a-Ge₀.₂₆Te₀.₃₅S₀.₃₉ was studied in r2SCAN with HSE06's shift (remark: a learned potential made the glass), where its n(1550 nm) equals 2.900.

Within r2SCAN with HSE06's shift, a-HfLuOxNy (Hf:Lu = 88:12, O:N = 50:50) (remark: a learned potential made the glass) is found to have a theoretical band gap energy by the Tauc method of 3.30 eV and a n(633 nm) of 2.459.

Within r2SCAN+rVV10, amorphous Si52Al35Ca13 oxynitride with 50% N (remark: a learned potential made the glass) is found to have a mass density of 2.924 g/cc, an E of 152 GPa, an avg. CN of cations of 4.36, a mean bond distance of 1.895 Å and a formation energy per atom of -2.13 eV/atom.

Within r2SCAN with HSE06's shift, a-Ge₀.₂Sb₀.₂₈Te₀.₀₅S₀.₄₇ (remark: a learned potential made the glass; this method failed a lab check: Tauc gap, between like materials) is found to have a theoretical band gap energy by the Tauc method of 1.04 eV.

Within r2SCAN with HSE06's shift, amorphous Si oxynitride with 81% N (remark: a learned potential made the glass) is found to have a theoretical band gap energy by the Tauc method of 4.62 eV and a n(633 nm) of 1.961.

a-B-N-H (46 at.% N and 8 at.% H, balance B, ρ = 2.595 g/cm³) was studied in r2SCAN+rVV10 (remark: a learned potential made the glass), where its E equals 295 GPa, its mean coordination number equals 3.32, its mean bond distance equals 1.492 Å, its formation energy per atom equals -0.871 eV/atom and its pressure equals 2.5 GPa.

amorphous Zn39Si29W20Sn12 oxide was studied in r2SCAN+rVV10 (remark: a learned potential made the glass), where its mass density equals 5.150 g/cc, its E equals 77.7 GPa, its avg. CN of cations equals 4.56, its mean bond distance equals 1.873 Å and its formation energy per atom equals -2.21 eV/atom.

Within r2SCAN with HSE06's shift, a-Ge₀.₂₄Te₀.₂₆S₀.₅ (remark: a learned potential made the glass; this method failed a lab check: Tauc gap, between like materials) is found to have a theoretical band gap energy by the Tauc method of 1.35 eV.

Within DFT (r2SCAN), a-Si₀.₆₂Zn₀.₂₂P₀.₁₆O₁.₈₆ (remark: a learned potential made the glass) is found to have a static relative permittivity εr of 4.76.

a-SiLaZrOxNy (Si:La:Zr = 69:18:13, O:N = 42:58) was studied in r2SCAN+rVV10 (remark: a learned potential made the glass), where its mass density equals 4.017 g/cc, its E equals 121 GPa, its avg. CN of cations equals 4.76, its mean bond distance equals 2.009 Å and its formation energy per atom equals -2.06 eV/atom.

Within DFT (r2SCAN), a-BAlCaOxNy (B:Al:Ca = 50:36:14, O:N = 50:50) (remark: a learned potential made the glass) is found to have a static relative permittivity εr of 7.80.

Within r2SCAN with HSE06's shift, a-Al₀.₇₄Zr₀.₂₆O₁.₆₃ (remark: a learned potential made the glass) is found to have a theoretical band gap energy by the Tauc method of 5.46 eV and a n(633 nm) of 1.849.

amorphous H50C30O10Si10 at 1.968 g/cm³ was studied in r2SCAN+rVV10 (remark: a learned potential made the glass), where its E equals 79.5 GPa, its mean bond distance equals 1.657 Å, its formation energy per atom equals -0.467 eV/atom and its pressure equals 7.3 GPa.

Within r2SCAN with HSE06's shift, a-Si–B–C–N (5 at.% Si, 26 at.% B, 45 at.% C and 24 at.% N, ρ = 2.987 g/cm³) (remark: a learned potential made the glass; this method failed a lab check: refractive index) is found to have a n(633 nm) of 2.814.

a-Ge₀.₁₁Sb₀.₂₉Te₀.₁₅Se₀.₄₅ was studied in r2SCAN with HSE06's shift (remark: a learned potential made the glass; this method failed a lab check: Tauc gap, between like materials), where its theoretical band gap energy by the Tauc method equals 1.17 eV.

a-Ta₀.₇₅Ge₀.₂₅O₂.₃₇₅ was studied in r2SCAN+rVV10 (remark: a learned potential made the glass), where its mass density equals 6.762 g/cc, its E equals 87.0 GPa, its avg. CN of cations equals 5.25, its mean bond distance equals 1.908 Å and its formation energy per atom equals -2.73 eV/atom.

Within r2SCAN+rVV10, a-Ge₀.₃₂Te₀.₅Se₀.₁₃S₀.₀₅ (remark: a learned potential made the glass) is found to have a mass density of 5.018 g/cc, an E of 19.9 GPa, a mean coordination number of 2.65, a mean bond distance of 2.576 Å and a formation energy per atom of -0.0171 eV/atom.

Ni₀.₅W₀.₃₈B₀.₁₂ metallic glass was studied in DFT (r2SCAN) (remark: a learned potential made the glass), where its mass density equals 13.82 g/cc, its mean coordination number equals 12.1, its mean bond distance equals 2.570 Å and its formation energy per atom equals 0.0919 eV/atom.

Within r2SCAN with HSE06's shift, a-SiMgOxNy (Si:Mg = 65:35, O:N = 70:30) (remark: a learned potential made the glass) is found to have a theoretical band gap energy by the Tauc method of 5.44 eV and a n(633 nm) of 1.720.

Within r2SCAN with HSE06's shift, a-Sb₀.₅₂Se₀.₄₈ (remark: a learned potential made the glass; this method failed a lab check: Tauc gap, between like materials) is found to have a theoretical band gap energy by the Tauc method of 0.822 eV.

Within DFT (r2SCAN), Fe₀.₆Co₀.₂₈Zr₀.₁₂ metallic glass (remark: a learned potential made the glass) is found to have a mass density of 7.810 g/cc, a mean coordination number of 12.6, a mean bond distance of 2.650 Å and a formation energy per atom of 0.0194 eV/atom.

Within r2SCAN+rVV10, a-SiMgOxNy (Si:Mg = 79:21, O:N = 57:43) (remark: a learned potential made the glass) is found to have a mass density of 2.854 g/cc, an E of 148 GPa, an avg. CN of cations of 4.13, a mean bond distance of 1.779 Å and a formation energy per atom of -2.10 eV/atom.

a-Sn₀.₁₁Te₀.₈₉ was studied in r2SCAN with HSE06's shift (remark: a learned potential made the glass), where its n(1550 nm) equals 5.413.

Within r2SCAN+rVV10, a-Si₀.₅B₀.₄₅Ti₀.₀₅O₁.₇₇₅ (remark: a learned potential made the glass) is found to have a mass density of 2.114 g/cc, an E of 43.2 GPa, an avg. CN of cations of 3.57, a mean bond distance of 1.537 Å and a formation energy per atom of -2.80 eV/atom.

Within DFT (r2SCAN), a-Si₀.₅B₀.₄₅P₀.₀₅O₁.₈ (remark: a learned potential made the glass) is found to have a static relative permittivity εr of 3.60.

a-Si₀.₁₅S₀.₈₅ was studied in r2SCAN+D3 (remark: a learned potential made the glass), where its formation energy per atom equals -0.243 eV/atom.

Within r2SCAN with HSE06's shift, amorphous Ta50Pb45Ti5 oxide (remark: a learned potential made the glass) is found to have a theoretical band gap energy by the Tauc method of 3.89 eV and a n(633 nm) of 2.209.

Within DFT (r2SCAN), Ca₀.₆₄Ti₀.₂₆La₀.₁ metallic glass (remark: a learned potential made the glass) is found to have a mass density of 2.397 g/cc, a mean coordination number of 12.1, a mean bond distance of 3.669 Å and a formation energy per atom of 0.215 eV/atom.

Within r2SCAN with HSE06's shift, amorphous Ge27Te38Se35 (remark: a learned potential made the glass) is found to have a n(1550 nm) of 3.311.

amorphous Sb26Si18Te56 was studied in r2SCAN+rVV10 (remark: a learned potential made the glass), where its mass density equals 5.116 g/cc, its E equals 19.3 GPa, its mean coordination number equals 2.68, its mean bond distance equals 2.705 Å and its formation energy per atom equals 0.0185 eV/atom.

Within DFT (r2SCAN), a-Si₀.₇₄Mg₀.₂₆O₁.₇₄ (remark: a learned potential made the glass) is found to have a theoretical bandgap energy with band tails included of 4.36 eV.

a-N-H-B-Si (30 at.% H, 18 at.% B and 16 at.% Si, balance N, ρ = 2.708 g/cm³) was studied in DFT (r2SCAN) (remark: a learned potential made the glass), where its static relative permittivity εr equals 9.29.